{"compound": "SiO2(101) (α-cristobalite, 4.9 single silanols/nm²)", "system": "band of the Si-O stretch of O bonded to Hf and Si (mixed with the Hf-O stretch of O bonded to Hf and Si; one mode per cell) at the reacting site before the step O-HfBr3* + H2S → O-HfBr2(SH)* + HBr (earlier: HfBr4 binds at O-H and loses Br as HBr), 1.6 nm² cell", "method": "rev-vdW-DF2", "remark": "not checked against measurements", "per-cell infrared absorption intensity for light polarized normal to the surface [km/mol]": 350}